| Formula | Symmetry | Case | Method | Remark | Equilibrium activation energy for diffusion by the N vacancy mechanism, relative to its most stable site (V-rich limit) [eV] | Activation energy for N-vacancy-mediated diffusion at equilibrium under N-rich conditions, referenced to the most stable site [eV] |
|---|---|---|---|---|---|---|
| NV | P-6m2, #187 | Rh impurity, rich limits set by the pure elements or spontaneous vacancies, ignoring other compounds | optB86b-vdW on r2SCAN geometries | the same calculation in r2SCAN missed its lab check; may not be converged with the cell's size; this route is in doubt | 5.56 | 13.76 |